Computed values

HSE03 predicts that the (100) La2Si3N4O3 surface (space group P-421m, #113) (3.9 Å thick film) has a computed lowest direct band-gap energy E_dir of 3.504 eV.
PBEsol gives CsCd4As3 (space group C2/m, #12) an electronic density of states near the Fermi level (within about 0.4 eV) of 0.086 states/eV per atom.
r2SCAN+SOC gives Hf4C3N (space group R-3m, #166) an electronic density of states near the Fermi level (within about 0.4 eV) of 0.140 states/eV per atom.
PBE gives the (111) surface of Cs2SnI6 (space group Fm-3m) (20.0 Å film) an electron affinity of 5.07 eV.